compound	system	functional	remark	result
bare, unpassivated (0001) surface of the α polymorph of Al<sub>2</sub>O<sub>3</sub>	surface Al atom (bonded to 3 O, and to Cl of the adsorbate; 0.4 Å above the adsorbate-free surface's top heavy atom; Al-O 1.72 to 1.76 Å, Al-adsorbate Cl 2.20 Å) beside intact adsorbed SnCl4, coverage 0.73 per nm²	r2SCAN ΔSCF on r2SCAN+rVV10 geometries	its lab check passed, but had no case like this; partly dissociated, with a bond stretched by over 18%; at best metastable, as a reacted form is lower	Al 2p3/2 binding energy shift relative to the substrate peak -0.30 eV; initial-state component of the Al 2p3/2 binding energy shift with respect to the substrate line -0.53 eV; relaxation contribution to the Al 2p3/2 chemical shift with respect to the substrate peak 0.23 eV
AlN(0001), with three F for every four top Al atoms	surface Al atom (bonded to 3 N, and to Cl of the adsorbate; 1.8 Å below the adsorbate-free surface's top heavy atom; one of 2 alike) beside intact adsorbed SiH2Cl2, coverage 1.00 per nm²	PBEsol ΔSCF on r2SCAN+rVV10 geometries	its lab check passed, but had no case like this; the slab has an unscreened polarization field; the slab's own field lowers the top's lines by roughly 0.55 eV against the substrate's; at best metastable, as a reacted form is lower; a bond of the surface opens	Al 2p3/2 binding energy shift relative to the substrate peak 0.36 eV
α-quartz-type SiO<sub>2</sub>(10-10) with a vicinal silanol density of 7.6 per nm²	Al atom (bonded to 2 C and Cl, and to O of the surface) of intact adsorbed AlMe2Cl, coverage 0.76 per nm²	HSE06 ΔSCF on r2SCAN+rVV10 geometries	not checked against measurements	Al 2p3/2 core-level shift with respect to Al bound to 2 C and Cl in gaseous dimethylaluminum chloride -1.43 eV
(001)-oriented monoclinic HfO<sub>2</sub> after surface hydroxylation (7.6 × 10¹⁴ OH/cm² in bridging sites)	Al atom (in AlCl2; bonded to 2 Cl, and to 3 O of the surface) of reacted AlCl3 (split into AlCl2 (on Hf and O) and Cl (on Hf)), coverage 0.95 per nm²	HSE06 ΔSCF on r2SCAN+rVV10 geometries	not checked against measurements; other products may be lower	Al 2p3/2 CLS relative to Al coordinated to 3 Cl in an isolated AlCl<sub>3</sub> molecule -2.99 eV